Calculations on MgIrZnSi in P6$_{3}$mc with DFT (r2SCAN) yield a bulk modulus of 140 GPa.
Calculations on Ta$_{2}$WB$_{2}$ in P4/mbm with DFT (r2SCAN) yield a bulk modulus of 306 GPa.
With DFT (r2SCAN), we obtain for Sc$_{3}$RhZn$_{3}$Ge$_{2}$ in P$\bar{6}$2m a bulk modulus of 107 GPa.
With DFT (r2SCAN), we obtain for MgZr$_{3}$Zn$_{4}$ in I4/mmm a bulk modulus of 101 GPa.
With r2SCAN+rVV10, we obtain for C$_{4}$H$_{10}$N$_{4}$Na$_{2}$O$_{7}$ in P$\bar{1}$ a bulk modulus of 23 GPa.
Calculations on Rb$_{4}$PbBr$_{6}$ in R$\bar{3}$c with r2SCAN+rVV10 yield a bulk modulus of 16 GPa.
Calculations on CaYCuSe$_{3}$ in P2$_{1}$/m with DFT (r2SCAN) yield a bulk modulus of 53 GPa.
Calculations on Y$_{2}$B$_{5}$ in P2$_{1}$/c with DFT (r2SCAN) yield a bulk modulus of 131 GPa.
Calculations on Zn2Sn in Imm2 with DFT (r2SCAN) yield a bulk modulus of 65 GPa.
With DFT (r2SCAN), we obtain for Y$_{8}$NiZn$_{2}$ in C2/m a bulk modulus of 52 GPa.
With DFT (r2SCAN), we obtain for Sr4NF5 in Immm a bulk modulus of 61 GPa.
Calculations on Hf$_{2}$NiAu$_{3}$ in P4mm with DFT (r2SCAN) yield a bulk modulus of 175 GPa.
With DFT (r2SCAN), we obtain for Mg$_{6}$In$_{2}$Al in P$\bar{6}$2m a bulk modulus of 48 GPa.
Calculations on Sr$_{6}$Sn$_{2}$NS in Fm$\bar{3}$m with r2SCAN+rVV10 yield a bulk modulus of 42 GPa.
With DFT (r2SCAN), we obtain for V$_{3}$Si$_{2}$ in P4/mbm a bulk modulus of 182 GPa.
Calculations on PtAuF$_{6}$ in P$\bar{1}$ with DFT (r2SCAN) yield a bulk modulus of 36 GPa.
Calculations on CaSnI$_{4}$ in C2/m with r2SCAN+rVV10 yield a bulk modulus of 14 GPa.
With r2SCAN+rVV10, we obtain for Rb$_{2}$TaBr$_{6}$ in Fm$\bar{3}$m a bulk modulus of 18 GPa.
With DFT (r2SCAN), we obtain for CaLa$_{5}$Mg$_{6}$ in Cmmm a bulk modulus of 31 GPa.
Calculations on Sc$_{3}$HfP$_{4}$ in Cmmm with DFT (r2SCAN) yield a bulk modulus of 114 GPa.
With r2SCAN+rVV10, we obtain for Na2HPO3·5H2O in Pmn21 a bulk modulus of 33 GPa.
Calculations on Ir$_{3}$PdSn$_{4}$ in P2/m with DFT (r2SCAN) yield a bulk modulus of 155 GPa.
With DFT (r2SCAN), we obtain for Zr$_{2}$Ti$_{3}$Ge$_{4}$ in P2$_{1}$/c a bulk modulus of 141 GPa.
With DFT (r2SCAN), we obtain for YNiCuZn in R3m a bulk modulus of 92 GPa.